DFT results

We ran r2SCAN+rVV10 on the band of the antisymmetric C-H stretch of CH3 bonded to Si (6 modes per cell) at the reacting site after the step SiMe3Cl → SiMe3* + Cl* on p(2×2) buckled-dimer reconstruction of clean Si(100) (1.2 nm² surface cell) (remark: the product may have lower forms) and found that its intensity-weighted mean harmonic frequency is 3088 1/cm, its Morse estimate of the anharmonic vibrational wave number is 2960 1/cm and its harmonic wavenumber with deuterium substituted for hydrogen is 2284 1/cm.